compound  symmetry  theory  remark  result  experimental value
La2NbO5  Pnma  DFT-HSE06  -  size of the largest magnetic moment inside any niobium atomic sphere 0.31 μB  -
Rb2IrNb3O12  R-3m  DFT-HSE06  -  size of the largest magnetic moment inside any iridium atomic sphere 0.84 μB; size of the largest magnetic moment inside any oxygen atomic sphere 0.12 μB  -
Rb2CuBrCl3  Aea2  DFT-HSE06  -  size of the largest magnetic moment inside any copper atomic sphere 0.64 μB  -
Li2FeV(PO4)2  P2_1/m  DFT-HSE06  -  size of the largest magnetic moment inside any iron atomic sphere 3.47 μB; size of the largest magnetic moment inside any vanadium atomic sphere 2.27 μB  -
CaLaV2O6  Pm  DFT-HSE06  -  size of the largest magnetic moment inside any vanadium atomic sphere 1.43 μB  -
thulium manganite (TmMnO3)  P6_3cm  DFT-HSE06  4f moments left out  size of the largest magnetic moment inside any manganese atomic sphere 3.26 μB  ordered moment = 3.8 μB (hexagonal YMnO3 type, for Mn, approximate, neutron diffraction)
LaRh2SnSb  P4/nmm  DFT-HSE06  -  size of the largest magnetic moment inside any rhodium atomic sphere 0.47 μB  -
Ni5(TeO3)4Cl2  C2/c  DFT-HSE06  -  size of the largest magnetic moment inside any nickel atomic sphere 1.71 μB  -